Computed values

compound  space group  functional  remark  enthalpy of formation [eV atom⁻¹]
intermetallic YNbNi₂Sn₂  R3m  LAK  doubtful: it includes the strain energy of another functional's geometry  -0.43
intermetallic Hf₂MoCo₆Al₃  P4/mmm  mBEEF  doubtful: it includes the strain energy of another functional's geometry  -0.48